Simulation summary

Task: estimate the HSE06 result for La3SbTe2 (Immm).
Answer: calculated E_g 0.00 eV